First-principles data

Task: estimate the B3LYP-D4/C-PCM result for the intermediate in the aqueous cleavage of the Si-C bond of Si(OH)3-CH3 (a cluster model of a low-k organosilicate) by acid hydrolysis with H3O⁺ (3 further explicit waters, etchant at 1 mol/L, dissociative path; at this point: with the bond broken and nothing in its place).
Answer: r(Si–C_leaving) 3.040 angstrom

Q: What does ωB97X-D3(BJ) give for gaseous Si(nBu)F3⁺ (doublet, cation of: butyltrifluorosilane)?
A: The central atom–ligand distance d(Si–C) is 1.936 angstrom, the central atom–ligand distance d(Si–F) is 1.563 angstrom, the θ_min(C–Si–F) is 106 degrees, the largest C–Si–F bond angle is 107 degrees, the narrowest F–Si–F angle is 111 degrees and the largest ∠F–Si–F is 112 degrees.

Q: What does ωB97X-D3(BJ) give for the Al(CH₃)₂Cl···SiH₃N(CH₃)₂ reactant complex on the gas-phase ligand-exchange pathway to Al(N(CH₃)₂)(CH₃)Cl + SiH₃CH₃ (spin-zero state)?
A: The d(Si–C) for the bond formed by the reaction is 3.85 angstrom and the Si–C Mayer BO (bond made in the reaction) is 0.00.

Q: What does B3LYP-D4/C-PCM give for the second transition state in the aqueous cleavage of the Si-C bond of Si(OH)3-C≡CH (a cluster model of a low-k film, as made or after a plasma) by water (3 further explicit waters, in pure water, associative path; at this point: Si-C breaks and 2 H transfers)?
A: The r(Si–C_leaving) is 2.641 angstrom and the imaginary-mode frequency ν_i (magnitude) is 146 cm⁻¹.

Q: What does ωB97X-D3(BJ) give for gaseous Si(vinyl)2⁻ (doublet, anion of: divinylsilicon)?
A: The central atom–ligand distance d(Si–C) is 1.889 angstrom and the angle subtended at Si by two C atoms is 98 degrees.

Q: What does ωB97X-D3(BJ) give for the reactant complex of the gas-phase ligand exchange Si(CH3)3(N(CH3)2) + AlCl3 → SiCl(CH3)2(N(CH3)2) + Al(CH3)Cl2 (spin-zero state)?
A: The Si–C separation for the bond that undergoes scission in the reaction is 1.85 angstrom, the Mayer bond order of the Si–C bond broken in the reaction is 1.22, the Al–Cl separation for the bond that undergoes scission in the reaction is 2.12 angstrom, the Mayer bond order of the Al–Cl bond broken in the reaction is 1.10, the d(Si–Cl) for the bond formed by the reaction is 3.66 angstrom and the Si–Cl Mayer BO (bond made in the reaction) is 0.03.

Task: estimate the ωB97X-D3(BJ) result for the transition state for the gas-phase ligand-exchange reaction Si(CH₃)₄ + AlH₃ → SiH(CH₃)₃ + AlH₂(CH₃) (on the singlet potential energy surface).
Answer: breaking Si–C bond length 2.43 angstrom, Mayer bond order (MBO) of the Si–C bond being broken 0.40, breaking Al–H bond length 1.64 angstrom, Mayer bond order (MBO) of the Al–H bond being broken 0.47, r(Si–H) for the bond being formed 1.71 angstrom and Mayer bond order (MBO) of the Si–H bond being formed 0.41

Q: What does ωB97X-D3(BJ) give for the transition state of the gas-phase reaction Mo(MeCp)(CO)2(NO) + Si(NH2)4 → Mo(NH2)(CO)2(NO) + Si(NH2)3(cyclo[C(CH3)CHCHCHCH]) (singlet path, step 1 of 2; second reactant: a molecular model of an amino group; surface modeled: silicon nitride) (remark: another of the model's groups binds in the highest saddle, which may lie too low)?
A: The d(Si–C) for the bond formed by the reaction is 2.09 angstrom and the Si–C Mayer BO (bond made in the reaction) is 0.72.

Task: estimate the B3LYP-D4/C-PCM result for the transition state in the aqueous cleavage of the Si-C bond of Si(OSiH3)3-CH3 (a cluster model of a low-k organosilicate) by H3PO4 (3 further explicit waters, etchant at 1 mol/L, direct path with no adduct; at this point: Si-O forms, Si-C breaks and 2 H transfers).
Answer: r(Si–C_leaving) 2.039 angstrom, imaginary-mode frequency ν_i (magnitude) 1222 cm⁻¹, bond-forming Si–O distance 1.827 angstrom and ∠(incoming group···central atom–leaving group) 84 degrees

Task: estimate the ωB97X-D3(BJ) result for gaseous Si(nBu)F2 (name: butyldifluorosilicon).
Answer: central atom–ligand distance d(Si–C) 1.873 angstrom, central atom–ligand distance d(Si–F) 1.607 angstrom, C-Si-F bond angle 108 degrees and angle subtended at Si by two F atoms 106 degrees

Task: estimate the B3LYP-D4/C-PCM result for the third transition state in the aqueous cleavage of the Si-C bond of SiF3-CH2SiH3 (a cluster model of SiC or SiCO) by HF2⁻ (3 further explicit waters, etchant at 1 mol/L, associative path; at this point: Si-C breaks and 3 H transfers).
Answer: r(Si–C_leaving) 2.178 angstrom and imaginary-mode frequency ν_i (magnitude) 1275 cm⁻¹

Q: What does ωB97X-V give for the transition state of the gas-phase reaction MoO2Br2 + Si(CH3)(OSiH3)3 → MoO(OSi(OSiH3)3)(CH3)Br2 (singlet path; second reactant: a molecular model of a methyl; surface modeled: a low-k organosilicate) (remark: another of the model's groups binds in the highest saddle, which may lie too low)?
A: The breaking Si–C bond length is 2.16 angstrom, the Mayer bond order (MBO) of the Si–C bond being broken is 0.52, the r(Mo–C) for the bond being formed is 2.34 angstrom, the Mayer bond order (MBO) of the Mo–C bond being formed is 0.71, the r(Si–O) for the bond being formed is 1.83 angstrom and the Mayer bond order (MBO) of the Si–O bond being formed is 0.73.